Calculated properties

Compound & System & Functional & Remark & Result \\
\hline
the aqueous cleavage of the Si-O bond of SiF-O at a corner of the prism Si6O9, on the edge between its two triangles, whose other corners bear H (a cluster model of SiO2) by F⁻ & 3 further explicit waters, etchant at 1 mol/L, associative path & ωB97M-V/SMD//B3LYP-D4 & this method missed its lab check & gas-phase electronic part of the Gibbs energy barrier at 25 °C 106.8 kJ/mol; continuum solvation part of the Gibbs energy barrier at 25 °C -56.2 kJ/mol; zero-point part of the Gibbs energy barrier at 25 °C -8.0 kJ/mol; thermal enthalpy part of the Gibbs energy barrier at 25 °C -6.8 kJ/mol; entropic (-TΔS) part of the Gibbs energy barrier at 25 °C 14.2 kJ/mol \\
gaseous SeH(hmds) & name: (bis(trimethylsilyl)amido)hydridoselenium & binary-encounter-Bethe (BEB) theory on G0W0 levels//ωB97X-D3(BJ) & not checked against measurements & total electron-impact ionization cross section at 70 eV 33.4 Å²; total electron-impact ionization cross section at 100 eV 31.8 Å²; total electron-impact ionization cross section at 200 eV 24.4 Å²; total electron-impact ionization cross section at 500 eV 13.9 Å²; total electron-impact ionization cross section at 1000 eV 8.34 Å² \\
bare cubic TaN(100), distorted & Si atom (bonded to H and 3 C) of intact adsorbed SiHMe3, coverage 0.65 per nm² & RPBE ΔSCF on r2SCAN+rVV10 geometries & its lab check passed, but had no case like this; the thin slab distorts; the surface is metastable, as it has a lower form; the slab is probably too thin, so it may be 0.4 eV off; at best metastable, as a reacted form is lower; the hole is probably overscreened in this small cell & core-level Si 2p3/2 binding energy (from the Fermi level, calibrated to one measured line) 101.72 eV \\
inward fluorine diffusion at PtSi(011) (Si-terminated) & b < a < c setting, F coverage 1.3 nm⁻², lowest-energy site ≤ 2.37 Å deep → lowest-energy site 2.37–4.73 Å deep & r2SCAN+rVV10 + harmonic transition-state theory on rescaled rev-vdW-DF2 geometries and vibrations & not checked against measurements & log10 of the rate constant in s⁻¹ (200 °C) -9.4; log10 of the rate constant in s⁻¹ (300 °C) -5.6; log10 of the rate constant in s⁻¹ (400 °C) -2.8 \\
Pd(111) clean surface & reaction N2H4 → NHNH2* + H* (dissociative adsorption), lateral cell area of 1.05 nm² & r2SCAN+rVV10 & this method missed its lab check on barriers; r2SCAN+rVV10's magnetism here may be an artefact & activation barrier (from the adsorbed state) 1.05 eV; transition-state energy (relative to the separated reactants) -0.27 eV; reverse barrier 1.04 eV \\
polar Pca2₁ HfO$_2$ with cation-site fractions of 6.25% Sc and 6.25% P & no applied stress, one SQS realization with cell contents Hf$_{28}$Sc$_2$P$_2$O$_{64}$ & r2SCAN+rVV10 & - & density 9.649 g/cm³; effective polar phonon frequency 285 cm-1 \\
clean W(110) surface & band of the antisymmetric Ru-C stretch of CH2 bonded to C and Ru (mixed with the skeletal bend at C bonded to three C and Ru; torsion of CH3 bonded to C; 2 modes per cell) at the reacting site after the step Ru(dmbd)(CO)3 → Ru(dmbd)(CO)2* + CO* (dmbd = 2,3-dimethylbutadiene), A$_{cell}$ = 1.1 nm² & rev-vdW-DF2 & such values missed their lab check in r2SCAN+rVV10; the product may have lower forms & harmonic wavenumber (intensity-weighted mean) 321 cm-1 \\
Si2Cl6 adsorbed on Si0.5Ge0.5(100), with OH on each dimer's Si and H on its Ge, on alternate sides of the row & coverage 0.82 per nm², intact & r2SCAN+rVV10 & not checked against measurements; one random arrangement of the alloy & adsorption energy (negative if bound) -0.62 eV \\